First-principles data

With GGA-PBEsol, we obtain for the (110) MnFe3 surface (space group P4/mmm, #123) (film 7.8 angstroms in thickness) a mean distance to the nearest neighbour of 2.384 Å, a distance between the film's outermost nuclei of 5.825 Å and a shortest distance between two atoms of 2.377 Å.

Calculations on I substituting for Te in WMoSe3Te (space group P-3m1) (1 in 8) with rVV10 (remark: doubtful: the cell isn't fully relaxed) yield a substitution energy of 0.87 eV.

Calculations on the (110) RuRhZnSn surface (space group F-43m, #216) (film 4.4 angstroms in thickness) with HISS+SOC yield a work function of 4.73 eV.

With LDA, we obtain for a 2D sheet of ScTaS4 (space group P2/m, #10) (3 monolayers) an ionization potential of 6.24 eV.

With GGA-PBEsol, we obtain for the (100) surface of GaAl4N5 (space group I-4) (13.9 Å film) an ionization potential of 5.71 eV.

With vdW-DF-cx, we obtain for the (010) Ti3InN surface (space group C2/m, #12) (film 8.3 angstroms in thickness) a work function of 3.44 eV.

Calculations on the (11-20) GaAl3As2Sb2 surface (space group P3m1, #156) (film 10.4 angstroms in thickness) with r²SCAN yield an ionization potential of 5.21 eV.

With HSE, we obtain for rock-salt tantalum(IV) carbide (space group Fm-3m, #225) a density of states within about 0.4 eV of the Fermi level of 0.252 states/eV per atom.

Calculations on the (001) surface of TiCuSb (space group I4/mmm) (13.4 Å film) with r²SCAN yield a work function of 3.69 eV.

With r2SCAN+rVV10, we obtain for neutral oxygen in an interstitial position in Ta2CoAl3 (space group P63/mmc, #194) (36-atom simulation cell, with respect to the elemental phases) a formation energy of -1.69 eV.

Calculations on Ba3SiS5 (space group P-43m, #215) with r²SCAN (remark: doubtful) yield a hole mass (harmonic mean over directions) of 1.046 m_e.

Calculations on a neutral Ag interstitial in Au12Ag3Cu (space group P4/mmm) (32-atom cell) with GGA-PBEsol yield a density of states within about 0.4 eV of the Fermi level of 0.269 states/eV per atom.

Calculations on a neutral missing platinum atom in YbPt2 (space group Fd-3m, #227) (24-atom supercell) with HSE12s (remark: doubtful) yield a density of states within about 0.4 eV of the Fermi level of 0.470 states/eV per atom.

With GGA-PBEsol, we obtain for MgPd5Te (space group P4/mmm, #123) a density of states within about 0.4 eV of the Fermi level of 0.286 states/eV per atom.

With HSE, we obtain for the (001) surface of LaVO4 (space group I41/a) (5.9 Å film) a surface energy of 0.58 J/m2.

As measured, bulk SnO2 (P42/mnm) has a band gap of 3.62 eV (300 K). Calculations on a (001) slab of tin(IV) oxide (SnO2) (space group Pnma, #62) (film 5.6 angstroms in thickness) with HISS yield a calculated band gap of 3.74 eV.

Calculations on Ga2BP3 (space group P3m1, #156) with HSE yield a calculated band gap of 1.58 eV.

Calculations on MnCo2Pd3Ni9 (space group Cm, #8) with PET-OMat-S (machine-learned potential) yield a shear modulus (Hill average) of 78.74 GPa, a Young's modulus (Hill average) of 206.8 GPa, a highest zone-centre vibration of the computed cell of 283.8 cm⁻¹, an energy of mixing from CoPdNi3 and MnPdNi3 in the R3m structure of -11.12 meV/atom, a Poisson's ratio (Hill average) of 0.313 and a longitudinal speed of sound in a polycrystal of 5.543 km/s.

With r²SCAN, we obtain for PtCuAl6 (space group Pmmm) a formation energy of -0.31 eV/atom.

Calculations on Zr3Nb2TaGe4 (space group P2/m, #10) with SevenNet-l3i5 (machine-learned potential) yield a bulk modulus of 150 GPa.

With r2SCAN+SOC, we obtain for the (110) PtZnIn surface (space group F-43m, #216) (film 6.5 angstroms in thickness) a work function of 4.31 eV.

Calculations on La2AgAuSi2 (space group C2/m, #12) with GGA-PBEsol yield a calculated band gap of 0.00 eV.

Calculations on a neutral Ni-on-Co antisite (site 1 of 3) in La2Co3NiSi4 (space group P-4m2) (30-atom cell, from the pure elements) with SevenNet-l3i5 (machine-learned potential) yield a formation energy of -0.10 eV.

Calculations on a (110) surface slab of PdNi4 (~8 Å slab cut parallel to {210} of the cubic parent structure, with Fe occupying the outermost Ni sites) with GGA-PBEsol yield a density of states within about 0.2 eV of the Fermi level of 1.009 states/eV per atom, a spin polarisation near the Fermi level of -61.05 % and a largest spin moment on one atom of 3.173 μB.

With rev-vdW-DF2, we obtain for a nitrogen atom occupying an oxygen lattice site in NiTeO (space group P4/nmm, #129) (doped with 12.5% nitrogen) a density of states within about 0.4 eV of the Fermi level of 0.734 states/eV per atom.

Calculations on the (110) rock-salt americium monophosphide surface (film 8.0 angstroms in thickness) with PBEsol+SOC yield a magnetic moment of 2.83 μB/atom.

Calculations on a neutral Ta vacancy (14-fold site) in Ta3Cu2 (space group I4/mmm) (25-atom cell, Cu-rich) with SG4 (remark: doubtful: it includes the strain energy of another functional's geometry) yield a formation energy of 3.30 eV.

Calculations on the (11-20) surface of BeZn2Se2Te (space group P3m1) (4.0 Å film) with GGA-PBEsol yield a surface energy of 0.36 J/m2.

With HSE, we obtain for the (100) Ru2Rh3Pt4 surface (space group C2/m, #12) (film 5.5 angstroms in thickness) a density of states within about 0.2 eV of the Fermi level of 0.928 states/eV per atom.

Experiment gives La2Se3 (I-43d) a band gap of 2.3 eV. Calculations on dilanthanum triselenide (La2Se3) (space group P21/m, #11) with LDA yield a calculated band gap of 0.69 eV.

With HSE, we obtain for Mg3PdAl3Ge2 (space group P-62m, #189) a density of states within about 0.2 eV of the Fermi level of 0.162 states/eV per atom.

With r2SCAN+rVV10, we obtain for a copper atom occupying a silicon lattice site in CsCl-type iron monosilicide (1/16 substitution) a substitution energy of 1.03 eV.